Calculated properties

tetragonal BaHfN2 [P4/nmm, No. 129] | optB88-vdW | mean atomic volume 18.1 Å3/atom